According to MACE-MPA-0 (machine-learned potential), orthorhombic Mg2Cd2HgSe5 (Imm2, no. 44) has a bulk modulus B_0 of 40 GPa. At the DFT (PBEsol) level, cubic PtNiAl2 (Fm-3m, no. 225) shows a bulk modulus B_0 of 187 GPa.